Calculated properties

r2SCAN run on tetragonal YScMg4Zn2 in P-4m2, No. 115 finished: dip position in the reflection spectrum = 520 nm, reflectance at the local minimum of the reflection spectrum = 51 %
r2SCAN run on Y2MgIr4Si3 in P-4m2 finished: dip position in the reflection spectrum = 400 nm, reflectance at the local minimum of the reflection spectrum = 44 %
r2SCAN run on rhombohedral ZrNi4Ga2Al in R-3m, No. 166 finished: dip position in the reflection spectrum = 420 nm, reflectance at the local minimum of the reflection spectrum = 37 %
r2SCAN run on cubic YOs4P12 in Im-3, No. 204 finished: dip position in the reflection spectrum = 430 nm, reflectance at the local minimum of the reflection spectrum = 40 %
r2SCAN run on hexagonal ThNi2Al3 in P6/mmm, No. 191 finished: dip position in the reflection spectrum = 700 nm, reflectance at the local minimum of the reflection spectrum = 53 %
r2SCAN+rVV10 run on tetragonal Ag2CuSbSe4 in I-42m, No. 121 finished: dip position in the reflection spectrum = 740 nm, reflectance at the local minimum of the reflection spectrum = 22 %
r2SCAN+rVV10 run on orthorhombic La7C2Bi3 in Cmmm, No. 65 finished: dip position in the reflection spectrum = 740 nm, reflectance at the local minimum of the reflection spectrum = 37 %
r2SCAN run on tetragonal La2MgPd4Sn3 in P-4m2, No. 115 finished: dip position in the reflection spectrum = 440 nm, reflectance at the local minimum of the reflection spectrum = 30 %
r2SCAN run on cubic Ag2Pt2O7 in Fd-3m, No. 227 finished: dip position in the reflection spectrum = 480 nm, reflectance at the local minimum of the reflection spectrum = 17 %
r2SCAN run on monoclinic Sc6Pt5Al in P2/m, No. 10 finished: dip position in the reflection spectrum = 400 nm, reflectance at the local minimum of the reflection spectrum = 28 %
r2SCAN run on cubic CaSc6Se8 in Fm-3m, No. 225 finished: dip position in the reflection spectrum = 660 nm, reflectance at the local minimum of the reflection spectrum = 5 %
r2SCAN run on orthorhombic Ba2Au3Ge in Pmm2, No. 25 finished: dip position in the reflection spectrum = 520 nm, reflectance at the local minimum of the reflection spectrum = 40 %
r2SCAN run on ε-Mn4N finished: dip position in the reflection spectrum = 450 nm, reflectance at the local minimum of the reflection spectrum = 42 %
r2SCAN run on Sc2PdPt in Fm-3m finished: dip position in the reflection spectrum = 430 nm, reflectance at the local minimum of the reflection spectrum = 18 %
r2SCAN run on tetragonal Sr2PdPt4As3 in P-4m2, No. 115 finished: dip position in the reflection spectrum = 670 nm, reflectance at the local minimum of the reflection spectrum = 44 %
r2SCAN run on tetragonal Ba2In4Ga3Sn in P-4m2, No. 115 finished: dip position in the reflection spectrum = 570 nm, reflectance at the local minimum of the reflection spectrum = 59 %
r2SCAN+rVV10 run on monoclinic Th4GeAsTe2 in P2/m, No. 10 finished: dip position in the reflection spectrum = 620 nm, reflectance at the local minimum of the reflection spectrum = 21 %
r2SCAN run on orthorhombic Nb12RhPt3 in Pmmm, No. 47 finished: dip position in the reflection spectrum = 600 nm, reflectance at the local minimum of the reflection spectrum = 64 %
r2SCAN run on hexagonal Sc3Rh2PdSn3 in P-62m, No. 189 finished: dip position in the reflection spectrum = 440 nm, reflectance at the local minimum of the reflection spectrum = 45 %
r2SCAN run on rhombohedral Sc2AuAl3 in R-3m, No. 166 finished: dip position in the reflection spectrum = 390 nm, reflectance at the local minimum of the reflection spectrum = 39 %
r2SCAN run on orthorhombic HfCu2Zn10 in Fmmm, No. 69 finished: dip position in the reflection spectrum = 490 nm, reflectance at the local minimum of the reflection spectrum = 53 %
r2SCAN run on cubic MgNiSn in F-43m, No. 216 finished: dip position in the reflection spectrum = 410 nm, reflectance at the local minimum of the reflection spectrum = 31 %
r2SCAN run on tetragonal Ti3MnFe4 in P4/mmm, No. 123 finished: dip position in the reflection spectrum = 520 nm, reflectance at the local minimum of the reflection spectrum = 47 %
r2SCAN run on tetragonal Ti2Rh9Cu in P4/mmm, No. 123 finished: dip position in the reflection spectrum = 560 nm, reflectance at the local minimum of the reflection spectrum = 67 %